crystal  case  theory  remark  mean initial-state As 3d binding-energy shift (relative to the mean line inside the GaAs) [eV]  lowest initial-state As 3d binding-energy shift (relative to the mean line inside the GaAs) [eV]  highest initial-state As 3d binding-energy shift (relative to the mean line inside the GaAs) [eV]
Al2O3 on the As-terminated GaAs(001) surface  model's 2 As atoms bonded to two Ga, one As and one H in the GaAs in a stack  PBEsol on HSE06 geometries  atoms' shifts narrowly missed their lab check; one small model of the interface  0.78  0.68  0.87